Simulation summary

crystal	symmetry	theory	volume-specific absorption cross-section σ_abs/V of a small sphere in H₂O (400–700 nm) [μm²/μm³]	volume-specific absorption cross-section σ_abs/V of a small sphere in H₂O (700–1350 nm) [μm²/μm³]
YPd3Ga2	No. 191	DFT (r2SCAN)	23	5.5
SrLaAuSi3	No. 69	DFT (r2SCAN)	12	5.9
La2PdCu4Ge3	No. 115	DFT (r2SCAN)	19	5.9
BaBi4O6Br2	No. 139	r2SCAN+rVV10	3.5	1.2
SmCu2Sn2	No. 129	DFT (r2SCAN)	15	6.7
Ca2Mg5Ag4	Fmmm	DFT (r2SCAN)	26	3.3
Ba2ZnSn7	No. 115	DFT (r2SCAN)	12	3.2
TaNbNi	Ima2	DFT (r2SCAN)	12	3.6
CaMg2AgAu4	R-3m	DFT (r2SCAN)	23	3.4
Pt3Cu12Au	P4/mmm	DFT (r2SCAN)	19	4.0
BaIn2As2	No. 166	r2SCAN+rVV10	6.8	1.0
NiRh3In4	No. 139	DFT (r2SCAN)	21	8.1
Zr4NiIr	No. 97	DFT (r2SCAN)	15	4.3
BiGe2Te4	No. 63	r2SCAN+rVV10	11	2.7
La2Zn3Al5	Ibam	DFT (r2SCAN)	11	4.3
Mg4In3Ga3	No. 220	DFT (r2SCAN)	6.0	1.9